Calculated properties

| Crystal | System | Method | Calculated lowest direct bandgap [eV] |
|---|---|---|---|
| cubic zinc dioxide | +0.5% isotropic strain within the (110) plane | HSE06 hybrid DFT | 4.570 |